{"compound": "monoclinic InGaZnO₄ (IGZO)", "space_group": "P2/m", "system": "Hf-Zn pair (Hf_{In}–Zn_{Ga}), Ga and Zn ordered in rows, charge 0, on the In site with 6 O at 2.17 to 2.23 Å, atom: Zn with 5 O at 1.99 to 2.15 Å, part of the defect", "method": "PBEsol ΔSCF on r²SCAN geometries", "remark": "such values missed their lab check, which had only other elements", "Zn 2p binding energy shift with respect to the pristine bulk [eV]": -0.26}